Compound; Space group; Theory; Remark; Formation enthalpy [eV/atom]
rhombohedral ordered In0.2Al0.8P0.6As0.4; R3m; PET-OMAD-S+D3(BJ) (machine-learned potential); -; -0.4
tetragonal Pb2CuZnO4; P4/mmm; DFT-HSE06; -; -0.7
BSe; R-3m; RPA@r2SCAN; -; -0.3
tetragonal Ti5Zn; P4/mmm; BEEF-vdW; -; 0.0
trigonal CsCdYF6; P312; optB88-vdW; -; -3.4
Na2SnF6; P-31m; PET-MAD-S 1.6 (machine-learned potential); -; -2.9
rhombohedral BaWF6; R-3m; DFT-r2SCAN; doubtful: a missing or small moment may come from starting with too little spin, or none; -3.1
orthorhombic Ti5Au; Cmmm; PET-MAD-S 1.6 (machine-learned potential); -; -0.2